hydrogenated amorphous silicon nitride (SiN:H) with 20% H (modelled as Si44N62H26), one He atom, at one cell's lowest site, centred 2.98 Å from the nearest atom of the undisturbed glass, closest contact He to H 2.98 Å by PBE0-D3(BJ) on r2SCAN+rVV10 geometries (remark: not checked against measurements; the glass is a bond-switching model) => solution energy E_sol (gas-phase reference, negative = bound) -0.05 eV
Al3Sc in Pm-3m, C trapped at a vacancy of Sc, C next to 4 Al and 1 Sc, including the vacancy's formation, C taken from diamond, removed Sc referred to the pure element by RPBE on rescaled r2SCAN geometries (remark: not checked against measurements; a site further from the vacancy may bind it more) => heat of solution without zero-point correction 3.30 eV